Calculated properties

interstitial boron near the interface between amorphous Al2O3 and the underlying amorphous InGaZn4O7, distance to interface 1 = 1.2 Å, in a-InGaZn4O7, CN(O) = 3 at q = +3, CN(O) = 3 at q = +1
functional: TASK
remark: one site in one model; one charge is only metastable; not converged with the cell's size; its depth differs with its charge; the same calculation in HSE06 missed its lab check
+3/+2 trap level above the valence band edge of amorphous InGaZn4O7: 3.84 eV

N_O near the a-HfO2/a-InGaZn4O7 interface, 1.7 Å from interface 2 in a-HfO2, coordinated by 3 Hf
functional: HISS
remark: one site in one model; one charge is only metastable; includes a wider rearrangement of the stack; not converged with the cell's size; the same calculation in HSE06 missed its lab check
+4/+3 trap level above the valence band edge of amorphous InGaZn4O7: 3.78 eV